Simulation summary

formula  case  method  remark  result
Li–Ar pair (neutral atoms, isolated)  lowest state found, referenced to the free atoms  scalar-relativistic PBE0  not checked against measurements  interaction energy (0.25 Å apart) 909.5 eV; interaction energy (0.3 Å apart) 631.9 eV; interaction energy (0.35 Å apart) 448.6 eV; interaction energy (0.4 Å apart) 324.7 eV; interaction energy (0.45 Å apart) 239.8 eV; interaction energy (0.5 Å apart) 181.2 eV
F–Ca pair (neutral atoms, isolated)  lowest state found, referenced to the free atoms  scalar-relativistic LDA  not checked against measurements  interaction energy (0.125 Å apart) 9144.6 eV; interaction energy (0.15 Å apart) 6713.6 eV; interaction energy (0.2 Å apart) 3912.5 eV; interaction energy (0.25 Å apart) 2445.7 eV; interaction energy (0.3 Å apart) 1624.4 eV; interaction energy (0.35 Å apart) 1139.5 eV
F–Co pair (neutral atoms, isolated)  lowest state found, referenced to the free atoms  scalar-relativistic CCSD(T)  not checked against measurements  interaction energy (0.9 Å apart) 49.52 eV; interaction energy (1 Å apart) 28.10 eV; interaction energy (1.1 Å apart) 14.56 eV; interaction energy (1.2 Å apart) 6.289 eV; interaction energy (1.3 Å apart) 1.355 eV; interaction energy (1.4 Å apart) -1.465 eV
Cl–Fe pair (neutral atoms, isolated)  lowest state found, referenced to the free atoms  scalar-relativistic ωB97M-V  not checked against measurements  interaction energy (1.8 Å apart) -2.481 eV
Sr–Rh pair (neutral atoms, isolated)  lowest state found, referenced to the free atoms  scalar-relativistic CCSD(T)  not checked against measurements; less sure, as one determinant describes the pair poorly  interaction energy (1.8 Å apart) 0.966 eV; interaction energy (2 Å apart) -1.094 eV; interaction energy (2.2 Å apart) -1.519 eV
an isolated pair of neutral Sc and Xe atoms  lowest electronic state found, relative to the separate atoms  scalar-relativistic LDA  not checked against measurements  interaction energy (0.25 Å apart) 11433.8 eV; interaction energy (0.3 Å apart) 7366.6 eV; interaction energy (0.35 Å apart) 4975.9 eV; interaction energy (0.4 Å apart) 3502.4 eV; interaction energy (0.45 Å apart) 2550.9 eV; interaction energy (0.5 Å apart) 1897.0 eV
Cd–La pair (neutral atoms, isolated)  lowest state found, referenced to the free atoms  scalar-relativistic ωB97M-V  not checked against measurements  interaction energy (2.4 Å apart) 1.497 eV; interaction energy (2.6 Å apart) 0.532 eV; interaction energy (2.8 Å apart) 0.084 eV; interaction energy (3 Å apart) -0.081 eV
Ca–Bi pair (neutral atoms, isolated)  lowest state found, referenced to the free atoms  scalar-relativistic MP2  not checked against measurements; lacks spin-orbit coupling, which matters here  interaction energy (1.1 Å apart) 139.4 eV; interaction energy (1.2 Å apart) 96.49 eV; interaction energy (1.3 Å apart) 67.14 eV; interaction energy (1.4 Å apart) 46.41 eV; interaction energy (1.5 Å apart) 32.16 eV; interaction energy (1.6 Å apart) 22.38 eV